Computed values

Fr2BaSrF6 [Fm-3m], ε_biax = +2% in the (111) plane
functional: DFT-PBEsol
computed Eg: 5.40 eV

MgHgZnSSe2 [Cc]
functional: DFT (LDA)
remark: doubtful: it includes the strain energy of another functional's geometry
enthalpy of formation: -0.74 eV/atom